Computed values

Calculations on Ba4Zr3PbO12 [No. 229] with DFT (r2SCAN) yield a formation energy per atom of -3.2 eV per atom. Calculations on ordered Cu2Si0.5Ge0.5Te3 [No. 8] with DFT (PBEsol) yield a formation energy per atom of 0.0 eV per atom. With PET-OMat-S (machine-learned potential), we obtain for TaNbWMo3 [Pm] a formation energy per atom of -0.1 eV per atom. With BLYP, we obtain for SrSb [No. 194] a formation energy per atom of -1.1 eV per atom. With WC, we obtain for Ti2NiAu [P4mm] (remark: doubtful: it includes the strain energy of another functional's geometry) a formation energy per atom of -0.4 eV per atom. With hybrid DFT (HSE06), we obtain for CdZn2Se2Te [No. 156] (remark: doubtful: it includes the strain energy of another functional's geometry) a formation energy per atom of -0.7 eV per atom. With mBEEF, we obtain for MnFe2 [No. 63] (remark: doubtful: it includes the strain energy of another functional's geometry) a formation energy per atom of 0.5 eV per atom. Calculations on ordered CdS0.2Se0.4Te0.4 [No. 160] with rVV10 yield a formation energy per atom of -0.5 eV per atom. With DFT (PBEsol), we obtain for PbGe5C2 [Pmm2] a formation energy per atom of 0.5 eV per atom. Calculations on SrSb2Sc2O7 [R32] with DFT (PBEsol) yield a formation energy per atom of -2.5 eV per atom. Calculations on Ga2AlN2As [No. 44] with DFT (PBEsol) yield a formation energy per atom of -0.5 eV per atom. Calculations on LiSr2AgP2 [No. 187] with DFT (r2SCAN) yield a formation energy per atom of -1.0 eV per atom. With MS0, we obtain for Ta4Rh [No. 87] a formation energy per atom of -0.2 eV per atom. Calculations on PdNiSn4 [R-3m] with PET-OMat-S (machine-learned potential) yield a formation energy per atom of -0.3 eV per atom. Calculations on Ca2CdAs2 [No. 36] with DFT (LDA) yield a formation energy per atom of -1.0 eV per atom. With DFT (r2SCAN), we obtain for Cu2In4SbPSe4 [C222] a formation energy per atom of -0.4 eV per atom. Calculations on ordered Ti0.25Hf0.25Zr0.5 [No. 65] with hybrid DFT (HSE06) (remark: doubtful: it includes the strain energy of another functional's geometry) yield a formation energy per atom of 0.2 eV per atom. With rSCAN, we obtain for SrCaCl2 [R-3m] (remark: doubtful: it includes the strain energy of another functional's geometry) a formation energy per atom of -1.9 eV per atom. Calculations on PbSnO3 [R-3] with MACE-MPA-0 (machine-learned potential) (remark: doubtful: it relaxed to a cell whose proportions differ from the given one's by over 8%) yield a formation energy per atom of -1.6 eV per atom. Calculations on TiMnRhPb [No. 216] with RPA@r²SCAN yield a formation energy per atom of -0.2 eV per atom. Calculations on Ba2AsI [No. 166] with DFT (r2SCAN) yield a formation energy per atom of -1.8 eV per atom. With r²SCAN+D3(BJ), we obtain for ordered In0.5Ga0.5P [No. 26] (remark: doubtful: it includes the strain energy of another functional's geometry) a formation energy per atom of -0.4 eV per atom. Calculations on La4CdNiO4 [No. 65] with hybrid DFT (HSE06) yield a formation energy per atom of -2.3 eV per atom. Calculations on HfMo3C2N2 [P-3m1] with hybrid DFT (HSE06) (remark: doubtful: it includes the strain energy of another functional's geometry) yield a formation energy per atom of -0.3 eV per atom. With PET-OMat-S (machine-learned potential), we obtain for V2Fe [No. 69] a formation energy per atom of -0.1 eV per atom. Calculations on Hf2ZrSe5S [No. 8] with DFT (r2SCAN) yield a formation energy per atom of -1.5 eV per atom. With hybrid DFT (HSE06), we obtain for In2SbBi [No. 122] a formation energy per atom of -0.1 eV per atom. With WC, we obtain for Nb2GaC [R3m] a formation energy per atom of -0.6 eV per atom. With DFT (LDA), we obtain for LaY2Ga [No. 123] a formation energy per atom of -0.3 eV per atom. With PET-MAD-S 1.6 (machine-learned potential), we obtain for MgZrF6 [R-3] a formation energy per atom of -4.0 eV per atom. With DFT (LDA), we obtain for Sr2SbH [P4/nmm] a formation energy per atom of -1.0 eV per atom. With DFT (LDA), we obtain for In4AlBi4Sb [No. 1] (remark: doubtful: it includes the strain energy of another functional's geometry) a formation energy per atom of 0.0 eV per atom.